A tungsten-on-hafnium substitution (W_Hf) in ordered Hf0.5Ti0.5TaNbC3 (P3m1, trigonal) (1 in every 4 substituted) was studied in r²SCAN, where its N(E) within ~0.4 eV of EF equals 0.309 states/eV per atom. Within GGA-PBE, W3MoRu2 (Amm2) (remark: doubtful: the average over energy may be far from the value at the Fermi level itself, and can even change the other way) is found to have a N(E) within ~0.4 eV of EF of 0.836 states/eV per atom. A neutral As-on-Al antisite in rock-salt AlAs (Fm-3m) (54-atom cell) was studied in GGA-PBEsol (remark: doubtful), where its N(E) within ~0.4 eV of EF equals 0.338 states/eV per atom. Within GFN1-xTB (tight binding), ordered Si0.125Ge0.875 (R3, rhombohedral) is found to have a N(E) within ~0.4 eV of EF of 0.195 states/eV per atom and a ΔH_mix from the Ia-3 end members Si and Ge of -23.03 meV per atom. Within r²SCAN, a neutral calcium-on-yttrium antisite defect (Ca_Y) (3-fold site) in Ca2Y2CAs2 (P-6m2, hexagonal) (28-atom supercell) (remark: doubtful) is found to have a N(E) within ~0.4 eV of EF of 0.176 states/eV per atom. A fluorine-on-carbon substitution (F_C) in NbMo2CN2 (P3m1, trigonal) (1 in every 4 substituted) was studied in GGA-PBE, where its N(E) within ~0.4 eV of EF equals 0.430 states/eV per atom. MnVCS (P3m1, trigonal) was studied in GGA-PBE, where its N(E) within ~0.4 eV of EF equals 0.735 states/eV per atom, its spin polarization near the Fermi level equals 5.98 % and its maximum spin magnetic moment on a single atom equals 2.150 Bohr magnetons. the tantalum molybdenum sulfide TaMoS4 (P-6m2, hexagonal) was studied in optB86b-vdW, where its N(E) within ~0.4 eV of EF equals 0.333 states/eV per atom. Within GGA-PBE, an antimony-on-tantalum substitution (Sb_Ta) in beta-Ta2N (x_Sb = 16.7%) is found to have a N(E) within ~0.4 eV of EF of 0.365 states/eV per atom. the copper sulfide Cu3S4 (Fd-3m, cubic) was studied in LDA, where its N(E) within ~0.4 eV of EF equals 0.792 states/eV per atom. TaZrTi2Si4 (Pm) was studied in WC, where its N(E) within ~0.4 eV of EF equals 0.417 states/eV per atom. A gallium-on-silicon substitution (Ga_Si) (site 1 of 3) in ordered TiGe0.5Si1.5 (C222, orthorhombic) (x_Ga = 5.56%) was studied in GGA-PBEsol, where its N(E) within ~0.4 eV of EF equals 0.397 states/eV per atom. The (010) surface of MnP-type PdGe (Pnma) (5.4 Å film) was studied in GGA-PBE, where its N(E) within ~0.4 eV of EF equals 0.438 states/eV per atom. Within LDA, ordered Hf0.5Zr0.5N (P4/mmm, tetragonal) (at a (001) biaxial strain of -0.8%) is found to have a N(E) within ~0.4 eV of EF of 0.296 states/eV per atom. Within GGA-PBEsol, the strontium calcium copper oxide SrCa2Cu3O6 (P2/m, monoclinic) is found to have a N(E) within ~0.4 eV of EF of 0.205 states/eV per atom. Within GGA-PBEsol, rutile-type IrO2 is found to have a N(E) within ~0.4 eV of EF of 0.463 states/eV per atom.